Computed values

CsTl2TaO4 (Cm, No. 8) by N12 → cell volume per atom 24 Å3/atom
RbK2LuBr6 (R3, No. 146) by vdW-DF2 → cell volume per atom 41 Å3/atom
V6CoPd (Pm-3, No. 200) by GGA-PBEsol → cell volume per atom 13 Å3/atom
ZnAlSbTe (R3m), +2% uniaxial strain along [1-100] by r²SCAN → cell volume per atom 29 Å3/atom
ordered Pt2Ge0.5Si0.5 (P4mm, No. 99) by vdW-DF3-opt2 → cell volume per atom 16 Å3/atom
LuScSi2O7 (C2) by DFT-LDA → cell volume per atom 12 Å3/atom
CoNi2Cu (P4/mmm, No. 123) by r²SCAN → cell volume per atom 11 Å3/atom
stannite ZnAg2SnTe4 by r²SCAN → cell volume per atom 32 Å3/atom